formula, space group, method, result
pyrite-type CdS2, Pa-3, r2SCAN, ρ 4.59 g/cm3; cohesive energy of the solid 2.82 eV per atom
Th5AlSi2, I4/mcm, r2SCAN, ρ 9.55 g/cm3; ΔE vs. competing phases 66 meV/atom; cohesive energy of the solid 5.79 eV per atom; electronic density of states at the Fermi level N(E_F) 1.06 per eV per atom
ordered Cd0.4Zn0.6In0.2Ga0.8AsS, Pmm2, r2SCAN, ρ 4.92 g/cm3; ΔE vs. competing phases 29 meV/atom; cohesive energy of the solid 3.12 eV per atom
Cs3(P2O2F10)(PF6), P-1, r2SCAN+rVV10, ρ 3.79 g/cm3; ΔE vs. competing phases 69 meV/atom
Ni3Sb, I4/mmm, r2SCAN, ρ 9.82 g/cm3; cohesive energy of the solid 4.23 eV per atom; electronic density of states at the Fermi level N(E_F) 0.36 per eV per atom
Mg4HfN4, P-43m, r2SCAN, ρ 4.72 g/cm3; ΔE vs. competing phases 334 meV/atom; cohesive energy of the solid 4.52 eV per atom
AlSe, P63/mmc, r2SCAN+rVV10, ρ 3.51 g/cm3; ΔE vs. competing phases 11 meV/atom; cohesive energy of the solid 4.04 eV per atom
Ti2WC3, C2/m, r2SCAN, ρ 8.62 g/cm3; ΔE vs. competing phases 41 meV/atom; cohesive energy of the solid 7.40 eV per atom; electronic density of states at the Fermi level N(E_F) 0.30 per eV per atom
Ta3Ru2, P4/nmm, r2SCAN, ρ 15.39 g/cm3; ΔE vs. competing phases 30 meV/atom; cohesive energy of the solid 7.64 eV per atom; electronic density of states at the Fermi level N(E_F) 0.74 per eV per atom
CuPtTe2, P-3m1, r2SCAN, ρ 10.08 g/cm3; cohesive energy of the solid 3.66 eV per atom; electronic density of states at the Fermi level N(E_F) 0.446 per eV per atom
TlAgZn2As2S6, I222, r2SCAN, ρ 4.72 g/cm3; ΔE vs. competing phases 10 meV/atom; cohesive energy of the solid 3.10 eV per atom
NbTeS4, P-1, vdW-DF3-opt2, ρ 4.16 g/cm3; ΔE vs. competing phases 56 meV/atom; electronic density of states at the Fermi level N(E_F) 0.14 per eV per atom
Sc4O3N, Pm-3m, r2SCAN, ρ 4.53 g/cm3; ΔE vs. competing phases 46 meV/atom; electronic density of states at the Fermi level N(E_F) 0.33 per eV per atom
D03 Fe3Be, Fm-3m, r2SCAN, ρ 6.75 g/cm3; cohesive energy of the solid 4.44 eV per atom; electronic density of states at the Fermi level N(E_F) 0.634 per eV per atom
MgSi2P2Cl2, R-3m, r2SCAN+rVV10, ρ 2.39 g/cm3; ΔE vs. competing phases 7 meV/atom; cohesive energy of the solid 4.07 eV per atom
Ni3Ge2, P-6m2, PBEsol, ρ 8.43 g/cm3; ΔE vs. competing phases 53 meV/atom; electronic density of states at the Fermi level N(E_F) 0.45 per eV per atom